{"formula": "Ru2FeSi", "sg": "Fm-3m", "xc": "DFT (r2SCAN)", "near-Fermi-level density of states (DOS, window half-width ≈ 0.2 eV) [states/eV per atom]": 0.453, "mean Fermi speed [10⁵ m/s]": 4.172, "spin polarisation in the vicinity of the Fermi level [%]": 74.51, "max. atomic spin moment ms [μB]": 3.192, "experimental value": "ordered moment = 3.7 μB (Heusler, L21/B2, for Fe, 4.2 K)"}